KOsOBr4 (C2/m), -2.4% uniaxial strain along [001], other dimensions held by r2SCAN+D3(BJ) => density of states within about 0.2 eV of the Fermi energy 0.841 states/eV per atom, strain energy 1.938 meV/atom, σ (uniaxial, tension positive) -0.971 GPa
Hf3Ti3CoSeS (P-6), +0.8% biaxial strain in the (0001) plane by TM => density of states within about 0.2 eV of the Fermi energy 0.605 states/eV per atom